HfPt₃Se₈, iron incorporated on the platinum sublattice (site 2 of 2) in a sheet, substituted fraction x = 1/9 by GGA-PBEsol → work function 5.17 eV